Simulation summary

crystal, symmetry, method, result
trigonal Y2HfRh3, "P-3m1, no. 164", DFT (r2SCAN), field gradient Vzz (Y) -0.17 ×10²¹ V/m²; field gradient's asymmetry (Y) 0.00; field gradient Vzz (Hf) 3.74 ×10²¹ V/m²; field gradient's asymmetry (Hf) 0.00; quadrupole coupling size (Hf) 305 MHz; highest NQR line (Hf) 65.4 MHz
hexagonal Na3Ca3AlAs4, "P63mc, no. 186", r²SCAN+rVV10, formation energy -1.04 eV/atom